Simulation summary

transition-state theory on optB88-vdW//r²SCAN+rVV10 gives HfCl4 adsorbed on a full inhibitor layer of aniline (bound by aniline + OH* → C6H6N* + H2O; 4.6 per nm²) on hydroxylated m-HfO2(-111) (2.3 terminal OH/nm², 2.3 bridging OH/nm²) (1.31 nm² surface unit cell, gas-phase pressure of 10 Pa) (remark: not checked against measurements; with estimated vibrations) a lg θeq for molecular adsorption at 250 °C, with no reactions considered of -9.0. transition-state theory on r²SCAN+rVV10 gives the reaction O-H* + Hf(MeCp)2Me2 → O-Hf(MeCp)Me2* + MeCpH (Hf(MeCp)2Me2 = dimethylbis(methylcyclopentadienyl)hafnium) on O-terminated TiN(111) with 1 ML O on the sites of the next N layer and H on 1/3 of the O atoms (1.62 nm² surface unit cell, gas-phase pressure of 10 Pa) (remark: this method missed its lab check on sticking probabilities; a higher saddle may lie on the way; an unconfirmed saddle; with estimated vibrations) a log10(r_net / s⁻¹) per site at 150 °C, competing reactions neglected of -8.9, a log10(r_net / s⁻¹) per site at 250 °C, competing reactions neglected of -7.5, a log10(r_net / s⁻¹) per site at 350 °C, competing reactions neglected of -6.5 and a log10(r_net / s⁻¹) per site at 450 °C, competing reactions neglected of -5.8. transition-state theory on optB88-vdW//r²SCAN+rVV10 gives bis(cyclopentadienyl)ruthenium adsorbed on amorphous SiO2 with 4.1 F per nm² (1.45 nm² cell) (remark: not checked against measurements; one patch of a glass that a learned potential made; the slab has a lower form) an Arrhenius activation energy for molecular desorption (250 °C) of 0.69 eV, a decadic logarithm of the molecular desorption rate constant in s⁻¹ at 150 °C of 7.8, a decadic logarithm of the molecular desorption rate constant in s⁻¹ at 250 °C of 9.4, a decadic logarithm of the molecular desorption rate constant in s⁻¹ at 350 °C of 10.5 and a decadic logarithm of the molecular desorption rate constant in s⁻¹ at 450 °C of 11.2. RPBE//r²SCAN+rVV10 predicts that (tert-butyl)(dimethylamino)dimethylsilane adsorbed on bare W(110) (1.13 nm² cell) (remark: not checked against measurements) has a non-dissociative adsorption energy (negative if bound) of 0.80 eV. transition-state theory on optB88-vdW//r²SCAN+rVV10 predicts that the reaction MoO2Cl2 → MoO2Cl* + Cl* at a full inhibitor layer of (dimethylamino)dimethyl(octyl)silane (bound by SiMe2(nOct)(NMe2) → SiC12H28N* + ½ H2; 2.6 per nm²) on bare Mo(110) slab (1.54 nm² surface unit cell, gas-phase pressure of 10 Pa) (remark: not checked against measurements; from a constrained structure, not a true saddle; the adsorbed precursor is ionized, so this holds only at about one per cell; the inhibitors move aside, over an unknown barrier; the top may be a constrained point on the way into the layer; with estimated vibrations) has a log10 of the rate constant from the adsorbed state in s⁻¹ at 400 °C of -3.4. r²SCAN+rVV10 predicts that the reaction Ru(PhEt)(Et-chd) → Ru(PhEt)* + Et-chd* (Ru(PhEt)(Et-chd) = (1-ethyl-1,4-cyclohexadiene)(ethylbenzene)ruthenium) at a full inhibitor layer of pyridine (bound by pyridine → C5H4N* + ½ H2; 4.7 per nm²), less one molecule per cell, on bare Cu(111) (1.48 nm² cell) (remark: not checked against measurements; a higher saddle may lie on the way; a spectator ligand has slipped on or left its metal; from a constrained structure, not a true saddle; the inhibitors move aside, over an unknown barrier) has an ETS relative to the separated reactants of 2.36 eV, an ETS − EIS, with the adsorbed state as initial state (IS) of 3.29 eV and a change in transition-state energy due to the inhibitor (inhibited − uninhibited, most favorable site on each) of 2.64 eV. transition-state theory on optB88-vdW//r²SCAN+rVV10 predicts that the reaction N-H* + Ru(EtCp)2 → N-Ru(EtCp)* + EtCpH (Ru(EtCp)2 = bis(ethylcyclopentadienyl)ruthenium) on θ-TaN(0001) surface with NH at full coverage in place of the next N layer (0.89 nm² surface unit cell, gas-phase pressure of 10 Pa) (remark: r2SCAN+rVV10 missed its lab check on sticking probabilities; a structure isn't fully relaxed; crowded by its periodic images; its electronic state is in doubt) has an Arrhenius activation energy referenced to the adsorbed state at 250 °C of 3.16 eV, a log10 of the rate constant from the adsorbed state in s⁻¹ at 250 °C of -16.6, a log10(k_rev/s⁻¹) at 250 °C of -2.8 and a lg of the reactive collision probability at the surface at 250 °C of -23.7. transition-state theory on r²SCAN+rVV10 gives the reaction Hf(MeCp)2Me(OMe) → Hf(MeCp)2Me* + OMe* (Hf(MeCp)2Me(OMe) = methoxo(methyl)bis(methylcyclopentadienyl)hafnium) on Ru(0001), with a quarter layer of O in hcp hollows (2×2) (1.01 nm² cell, gas at 10 Pa) (remark: this method missed its lab check on sticking probabilities; a lower path may exist; crowded by its periodic images; with estimated vibrations) a log10 of the prefactor of the reaction from the adsorbed state in s⁻¹ at 250 °C of 13.4 and a log10 of the rate constant from the adsorbed state in s⁻¹ at 250 °C of 7.3. transition-state theory on optB88-vdW//r²SCAN+rVV10 predicts that the reaction MoCl5 → MoCl4* + Cl* at a full inhibitor layer of benzoic acid (bound by PhCOOH + OH* → C7H5O2* + H2O; 4.5 per nm²), less one molecule per cell, on amorphous Al2O3 with 7.2 OH/nm² (1.11 nm² surface unit cell, gas-phase pressure of 10 Pa) (remark: not checked against measurements; from a constrained structure, not a true saddle; one patch of a glass that a learned potential made; the slab has a lower form; with estimated vibrations) has a log10 of the rate constant from the adsorbed state in s⁻¹ at 400 °C of 1.3.